Crystal; Theory; Minimum distance across the interface d_min [Å]; Interface dipole potential step ΔV [eV]
Fm-3m TbTe (100) on R3m BaTiO3 (11-20); r²SCAN+rVV10; 2.10; -0.239
Fm-3m Pt (100) on I4/mmm Ba4Sb2O (001); r²SCAN+rVV10; 2.63; 3.16
Fm-3m ZrN (100) on Pmc2_1 AlGaN2 (110) [wurtzite (10-10)], fit 2; r²SCAN+rVV10; 2.29; -1.73
Pm-3m TbHg(110) on C2/c LiTa3O8(110); r²SCAN+rVV10; 2.19; -1.89
I-4 Ni3P (110) on I4/mmm Sr4P2O (110); r²SCAN+rVV10; 2.21; 2.96
P4/mmm TiAl (101) on Fm-3m BaSe (100); r²SCAN+rVV10; 2.59; 2.09
I41/amd WB(001) on Pmmm KAuO2(001); r²SCAN+rVV10; 3.14; 2.89
P4/mbm YB4(100) on F-43m SiGe(110); r²SCAN+rVV10; 2.02; -1.13